First-principles data

## Sn3Sb4 in I-43d, no. 220, under 3 GPa
GGA-PBE results
remark: doubtful: it includes the strain energy of another functional's geometry
enthalpy with the P63/m phase taken as zero: 1.310 meV atom⁻¹

## gamma-Si3N4 in Fd-3m, at 15 GPa
WC results
remark: doubtful: it includes the strain energy of another functional's geometry
enthalpy with the P63/m phase taken as zero: -167.7 meV atom⁻¹